Calculated properties

compound	case	method	shortest bond from adsorbate O to surface Ti [Å]	closest H···N hydrogen-bonding contact, adsorbate O-H as donor [Å]	largest change in d(C–O) from the free to the adsorbed molecule [Å]	largest change in d(O–H) from the free to the adsorbed molecule [Å]
BuOH adsorbed on bare TiN(100)	molecularly adsorbed at 0.86 per nm²	r2SCAN+rVV10	2.28	2.23	0.013	0.012